Simulation summary

[GGA-PBEsol] α-cristobalite SiO2(101) with 4.9 single silanols per nm², band of the scissor of OH2 bonded to Mg (one mode per cell) at the reacting site before the step Mg-O-H* + HfCl4 → Mg-O-HfCl3* + HCl (earlier: MgCp2 binds at O-H and loses Cp as CpH, then H2O replaces the grafted group's Cp with OH, releasing CpH), 1.6 nm² cell (remark: not checked against measurements; other bonds also changed, which the equation doesn't show; rough, from few k-points): in-plane IR intensity per cell (x + y) = 51 km/mol